{"formula": "(C₂N₂)(Cl₂)", "sg": "R-3m, No. 166", "xc": "r²SCAN+D4", "calculated lowest direct bandgap [eV]": 3.42}